{"formula": "A-type lanthanum(III) oxide", "case": "Ge incorporated on the La sublattice neighboring Y incorporated on the La sublattice, charge 0, spin 1/2, about Cs symmetry, nucleus: La with 7 O at 2.37 to 2.83 Å, 3.87 Å from the atom with the most spin, mean of 2 alike", "xc": "hybrid DFT (HSE06)", "remark": "this charge is never the stable one", "N↑ − N↓ in the atom's Voronoi cell [electrons]": 0.004, "Nd↑ − Nd↓ in the atom's PAW sphere [electrons]": 0.002, "f-orbital spin population in the atom's PAW sphere [electrons]": 0.001}
{"formula": "HfO2", "sg": "Pca21", "case": "F on O's site next to Ti on Hf's site, charge -1, spin 1, on the O site with 3 Hf at a mean 2.10 Å, about C1 symmetry, nucleus: Ti with 6 O at 2.16 to 2.39 Å and 1 F at 2.20 Å, part of the defect and with the most spin", "xc": "hybrid DFT (HSE06)", "remark": "the electron may be partly the host's own", "N↑ − N↓ in the atom's Voronoi cell [electrons]": 1.675, "PAW-sphere s spin population of the atom [electrons]": 0.007, "Np↑ − Np↓ in the atom's PAW sphere [electrons]": 0.010, "Nd↑ − Nd↓ in the atom's PAW sphere [electrons]": 1.581}
{"formula": "3C-silicon carbide", "sg": "F-43m", "case": "Mg incorporated on the Si sublattice, 3C polytype, charge 0, spin 1, about C3v symmetry, nucleus: Si with 4 C at 1.89 Å, 3.43 Å from the atom with the most spin, mean of 3 alike", "xc": "DD-PBE0 on HSE06 geometries", "N↑ − N↓ in the atom's Voronoi cell [electrons]": -0.001}
{"formula": "wurtzite aluminum nitride", "case": "Ge incorporated on the Al sublattice neighboring Hf incorporated on the Al sublattice, charge -1, spin 1/2, about Cs symmetry, nucleus: Hf with 4 N at 2.00 to 2.23 Å and 1 Ge at 2.59 Å, part of the defect and with the most spin", "xc": "PBEsol on HSE06 geometries", "N↑ − N↓ in the atom's Voronoi cell [electrons]": 0.339}
{"formula": "rutile stannic oxide", "sg": "P4₂/mnm", "case": "Ru incorporated on the Sn sublattice, charge 0, spin 1, about D2h symmetry, nucleus: Sn with 6 O at 2.06 to 2.07 Å, 3.7 Å from the atom with the most spin, mean of 4 alike", "xc": "PBEsol on HSE06 geometries", "N↑ − N↓ in the atom's Voronoi cell [electrons]": 0.001}
{"formula": "theta-aluminium oxide", "sg": "C2/m", "case": "Hf incorporated on the Al sublattice neighboring H at an interstitial site, charge +1, spin 1/2, on the Al site with 6 O at a mean 1.93 Å, about Cs symmetry, nucleus: Hf with 6 O at 2.02 to 2.22 Å and 1 H at 2.48 Å, part of the defect, 2.48 Å from the atom with the most spin", "xc": "PBEsol on HSE06 geometries", "remark": "this charge is never the stable one", "N↑ − N↓ in the atom's Voronoi cell [electrons]": 0.180}
{"formula": "beta-silicon nitride", "sg": "P6₃/m", "case": "Os incorporated on the Si sublattice, charge +2, spin 1, about Cs symmetry, nucleus: Si with 4 N at 1.71 to 1.80 Å, 3.26 Å from the atom with the most spin, mean of 2 alike", "xc": "PBEsol on HSE06 geometries", "remark": "the ground state is unsure", "N↑ − N↓ in the atom's Voronoi cell [electrons]": 0.013}
{"formula": "zinc-blende gallium(III) phosphide", "case": "O incorporated on the P sublattice neighboring H at an interstitial site, charge +1, spin 1/2, about Cs symmetry, nucleus: Ga with 4 P at 2.35 to 2.36 Å, 3.73 Å from the atom with the most spin, mean of 2 alike", "xc": "DD-PBE0 on HSE06 geometries", "remark": "this charge is never the stable one", "N↑ − N↓ in the atom's Voronoi cell [electrons]": 0.019}
{"formula": "HfZrO₄ (HZO)", "sg": "Pc", "case": "Ga incorporated on the Hf sublattice neighboring Ga incorporated on the Hf sublattice, polar orthorhombic phase, Hf and Zr in alternate (001) planes, charge -1, spin 1/2, about C1 symmetry, nucleus: Hf with 7 O at 2.04 to 2.31 Å, 3.6 Å from the atom with the most spin", "xc": "PBEsol on HSE06 geometries", "remark": "this charge is never the stable one", "N↑ − N↓ in the atom's Voronoi cell [electrons]": 0.001}
{"formula": "diamond cubic Si", "sg": "Fd-3m", "case": "Au on Si's site next to interstitial Na, charge +1, spin 1/2, about Cs symmetry, nucleus: Si with 4 Si at 2.35 to 2.47 Å and 1 Na at 2.77 Å, 4.46 Å from the atom with the most spin, mean of 2 alike", "xc": "hybrid DFT (HSE06)", "remark": "the ground state is unsure", "N↑ − N↓ in the atom's Voronoi cell [electrons]": 0.015, "PAW-sphere s spin population of the atom [electrons]": 0.001, "Np↑ − Np↓ in the atom's PAW sphere [electrons]": 0.006}
{"formula": "monoclinic ZrO2", "sg": "P21/c", "case": "Cr on Zr's site, charge -1, spin 3/2, about C1 symmetry, nucleus: Cr with 6 O at 1.93 to 2.23 Å, part of the defect and with the most spin", "xc": "r2SCAN on HSE06 geometries", "N↑ − N↓ in the atom's Voronoi cell [electrons]": 2.846}